Calculated properties

| Formula | Symmetry | Case | Functional | Result | experiment |
|---|---|---|---|---|---|
| Ag2TiTeO6 | R3 | electrons | r2SCAN + spin-orbit coupling | maximum PF/τ at 300 K 4.1 ×10¹⁰ W/(m K² s); maximum PF/τ at 600 K 12 ×10¹⁰ W/(m K² s); maximum PF/τ at 900 K 21 ×10¹⁰ W/(m K² s) | - |
| C6H6ClNO2 | P2_1/m | - | r2SCAN+rVV10 | C-projected mean phonon frequency 882 cm^-1; H-projected mean phonon frequency 1670 cm^-1; O-projected mean phonon frequency 492 cm^-1; N-projected mean phonon frequency 811 cm^-1; Cl-projected mean phonon frequency 131 cm^-1 | - |
| Al2GeTe | I-42d | - | r2SCAN+rVV10 | heat capacity per unit mass at constant volume and 298 K 0.355 J g⁻¹ K⁻¹ | - |
| monoclinic Gd2O3 | - | - | r2SCAN and HSE06 | static dielectric constant κ 24 | Gd2O3 (Ia-3): static permittivity 10 |
| Sr(NH2)2 | P2_1/c | - | r2SCAN | Sr-projected mean phonon frequency 123 cm^-1; N-projected mean phonon frequency 401 cm^-1; H-projected mean phonon frequency 1531 cm^-1 | - |
| Zr3Pd4Bi2Sb2 | I-42m | holes | HSE06 + spin-orbit coupling | thermoelectric power (TEP) at 300 K with doping of 1e+18 per cubic centimetre 553 uV/K; thermoelectric power (TEP) at 300 K with doping of 1e+19 per cubic centimetre 357 uV/K; thermoelectric power (TEP) at 300 K with doping of 1e+20 per cubic centimetre 179 uV/K; thermoelectric power (TEP) at 300 K with doping of 1e+21 per cubic centimetre 66 uV/K | - |
| CuCrO2 | P63/mmc | at 600 K | r2SCAN+U | κ_lat 28 W/(m·K); κL (isotopically pure) 28 W/(m·K); polycrystalline lattice thermal conductivity (100 nm grain size) 16 W/(m·K); lattice contribution to the thermal diffusivity 7.9 mm²/s; CV/V 3.50 MJ/(m³ K); heat-capacity-weighted phonon–phonon linewidth in per cent of frequency 2.4 | - |
| CsIO4 | Pnma | - | r2SCAN | single-axis rms displacement u_rms (Cs, 298 K) 0.178 Å; single-axis rms displacement u_rms (I, 298 K) 0.159 Å; single-axis rms displacement u_rms (O, 298 K) 0.230 Å | - |
| yavapaiite-type BaZr(PO4)2 | - | electrons | HSE06 + spin-orbit coupling | thermoelectric power (TEP) at 300 K with doping of 1e+18 per cubic centimetre -679 uV/K; thermoelectric power (TEP) at 300 K with doping of 1e+19 per cubic centimetre -481 uV/K; thermoelectric power (TEP) at 300 K with doping of 1e+20 per cubic centimetre -287 uV/K; thermoelectric power (TEP) at 300 K with doping of 1e+21 per cubic centimetre -108 uV/K | - |
| MgCo2V2O8 | C2/m | - | r2SCAN+U | single-axis rms displacement u_rms (Mg, 0 K) 0.052 Å; single-axis rms displacement u_rms (Co, 0 K) 0.042 Å; single-axis rms displacement u_rms (V, 0 K) 0.037 Å; single-axis rms displacement u_rms (O, 0 K) 0.056 Å | - |
| Ga3AsS3 | Cm | - | r2SCAN + spin-orbit coupling | intrinsic Seebeck coefficient at 900 K with DOS scattering -651 uV/K | - |
| scheelite CaWO4 | - | 300 K | r2SCAN | frequency at 50% cumulative lattice thermal conductivity 56 cm^-1; frequency at 90% cumulative lattice thermal conductivity 294 cm^-1 | - |